* β-InSe [P63/mmc]: PBEsol+D3(BJ) volume 28.5 Å³ per atom